{"formula": "orthorhombic CaO3Sn2", "sg": "Pnma", "xc": "DFT-HSE06", "enthalpy of formation [eV per atom]": -1.82}